wurtzite AlN with B on 16.7% of the cation sites and Y on 16.7% of the cation sites, stress-free, one quasi-random Al32B8Y8N48 cell / r²SCAN+rVV10 / mean Born effective charge of nitrogen at right angles to the c axis -2.66 e / mean transverse (Born) effective charge Z*T of N for displacement and polarization along c -2.85 e
gaseous MoO(NMe2)2⁻, doublet, anion of: bis(dimethylamido)oxomolybdenum / ωB97X-D3(BJ) / net Hirshfeld charge on the Mo atom 0.31 e / net Hirshfeld charge on the O atom -0.51 e / minimum Hirshfeld charge of any NMe2 ligand -0.42 e / maximum Hirshfeld charge among the dimethylamido ligands -0.38 e / Hirshfeld Nα − Nβ for the Mo atom 0.89 / Hirshfeld Nα − Nβ for the O atom 0.00
SiH3Cl adsorbed on Si-terminated NiSi2(111) precovered with 3.3 (EtCp) per nm², surface cell area 1.54 nm² / r²SCAN+rVV10//rev-vdW-DF2 (remark: the same calculation in rev-vdW-DF2 missed its lab check on clean surfaces; the layer has a lower arrangement that the search missed; the search may have missed a lower arrangement of the layer) / adsorption energy E_ads (negative = bound) -0.34 eV
gas-phase ion-pair formation e⁻ + AlMe2(AsH3) → AlMe(AsH3)⁺ + CH3⁻ + e⁻ / CCSD(T)//ωB97X-D3(BJ) (remark: not checked against measurements) / Eth (thermochemical, 0 K) 8.81 eV
the gas-phase reaction Ru(acac)3 → Ru(acac)2 + acac, acac: acetylacetonate / ωB97M(2)//PBE0-D3(BJ) (remark: not checked against measurements) / ΔrH(298 K) 340.5 kJ/mol
the gas-phase dissociation SnCl3(NiPr2) → SnCl3 + NiPr2 / r²SCAN-D4//ωB97X-D3(BJ) (remark: not checked against measurements) / BDE(0 K) 2.19 eV
polar orthorhombic (Pca21) ZrO2 with Y on 12.5% of the cation sites and Ta on 12.5% of the cation sites, stress-free, one quasi-random Zr24Y4Ta4O64 cell / r²SCAN (remark: not checked against measurements) / calculated bandgap energy (counting any defect levels) 4.10 eV
the reaction CO2* → CO* + O* on Al-terminated Al3Ti(110) / harmonic transition-state theory on RPBE//rev-vdW-DF2 / log10(kf/s⁻¹) at 200 °C 12.3 / log10(kf/s⁻¹) at 300 °C 12.5 / log10(kf/s⁻¹) at 400 °C 12.6 / 300 °C reverse rate constant per site at unit coverages, log10(k/s⁻¹) -1.3 / log10 γ at 300 °C, γ = reaction probability per gas-surface collision -3.8
Si(100)-(2×1), with one F on each dimer atom, etch step (*Si)2CF2 + HF(g) → (*Si)CHF2 + *SiF (HF breaking the C-Si back bond; once the site has reacted with 1 F2; C in place of the reacting Si atom), 1.18 nm² cell / transition-state theory on HSE06-D3(BJ)//r²SCAN+rVV10 (remark: r2SCAN+rVV10 missed its lab check on barriers) / log10(r/s⁻¹) for barrier crossing per vacant site from the gas at 1 Torr and 25 °C -29.3 / log10(r/s⁻¹) for barrier crossing per vacant site from the gas at 1 Torr and 250 °C -15.4 / log10(r/s⁻¹) for barrier crossing per vacant site from the gas at 1 Torr and 600 °C -7.9 / common logarithm of the rate coefficient in s⁻¹ for crossing the barrier from the adsorbed state at 25 °C -22.9 / common logarithm of the rate coefficient in s⁻¹ for crossing the barrier from the adsorbed state at 250 °C -7.8
SO₂ adsorbed on OH-terminated amorphous HfO₂ (6.7 OH nm⁻²), intact molecule, surface coverage 0.84 nm^-2 / ωB97M-V//r²SCAN+rVV10 (remark: not checked against measurements; distant slab atoms move, so it may depend on the cell's size; one small patch, and a learned potential made the glass) / adsorption energy (negative if bound) -1.10 eV
BP (space group F4̄3m), Shockley partial of 90° character, Burgers vector 1/6⟨112⟩, line along ⟨110⟩, glide plane (111), core structure: glide set, with the double-period reconstruction, dipole array with cores 16 Å apart / r²SCAN (remark: the same calculation in HSE06 missed its lab check) / energy of the highest occupied state above the bulk valence band maximum, taken over both cores, for a bulk band gap of 1.42 eV 0.19 eV / E_LUMO − E_VBM(bulk), lowest over both cores (bulk Eg = 1.42 eV) 0.96 eV
clean Mo(110) surface, F atom (in CF; bonded to C) of reacted CF2 (split into CF (on Mo) and F (on Mo)), at a coverage of 0.89/nm² / PBEsol ΔSCF on r²SCAN+rVV10 geometries (remark: its lab check passed, but had no case like this; other products may be lower) / EB(F 1s) (EF = 0, calibrated to one experimental line) 685.25 eV
MgCu₂ (space group Fd3̄m) / HSE (remark: not checked against measurements) / product of bulk resistivity and electron mean free path, ρ₀λ, for constant mean free path 7.73 ×10⁻¹⁶ Ω m²
diffusion of the Co self-interstitial along the coincidence interface of Si-terminated CoSi2(111) with two sheets of graphene, 3:7 surface unit cell match, twist angle 10.9°, graphene strain 0.1% and 0.1% / RPBE+D4 (remark: the same calculation in r2SCAN missed its lab check; an idealized interface; not relaxed in its magnetic state; a lower path may exist; its dispersion energy is unsure) / migration barrier along the easiest direction, referenced to bulk -0.70 eV / migration barrier in the easiest direction minus the bulk's, plus the segregation energy -0.86 eV
CF₂ on Ge(100)-(2×1) where every dimer carries one OH on one atom and one H on the other, the OH always on the same side of the row, intact molecule, surface coverage 0.78 nm^-2 / r²SCAN+rVV10 (remark: not checked against measurements; at best metastable, as a reacted form is lower in r2SCAN+rVV10) / adsorption energy (negative if bound) -0.47 eV
reaction Ir(C2H4)2(Cp)* → Ir(C2H4)(Cp)* + C2H4* on Ir(211) / harmonic transition-state theory on rev-vdW-DF2 (remark: this method missed its lab check on barriers; it probably has a faster way to split) / log10(kf/s⁻¹) at 200 °C 8.9 / log10(kf/s⁻¹) at 300 °C 9.8 / log10(kf/s⁻¹) at 400 °C 10.5 / 300 °C reverse rate constant per site at unit coverages, log10(k/s⁻¹) -6.7 / log10 γ at 300 °C, γ = reaction probability per gas-surface collision 0.0